Simulation summary

With LDA, we obtain for boron nitride in Fmm2 a frequency of the lowest Γ-point optical mode (negative values denote imaginary frequencies) of 729.3 cm⁻¹.

Calculations on Ni₄PbZn in P6̄m2 with PET-OMat-S (machine-learned potential) yield a frequency of the lowest Γ-point optical mode (negative values denote imaginary frequencies) of -67.99 cm⁻¹.